Calculated properties

PBE predicts that a (10-12)-oriented hexagonal BaAu surface (space group P63/mmc) has a work function of 2.4 eV.
r2SCAN predicts that a (0001)-oriented rhombohedral LiYS2 surface (space group R-3m) (a different cut) (remark: may be polar) has a surface energy of 1.3 J/m2.
r2SCAN predicts that ScCoNi (space group Imma) has a net magnetic moment μ of 0.4 μB per atom.
PET-MAD, by classical dynamics gives monoclinic Li2SnTeO6 (space group C2) (element: Li, temperature: 600, vacancies: 2) a log10 of the Li tracer diffusion coefficient (or its upper bound) at 600 K with 2% Li vacancies, from MD with a universal interatomic potential of -6.52 cm²/s, a log₁₀ σ_Li (ionic, 600 K, 2% of Li sites vacant, universal-potential MD, value or upper limit) of -1.40 S/cm and an activation energy for Li diffusion with 2% Li vacancies from MD with a universal potential of 0.39 eV.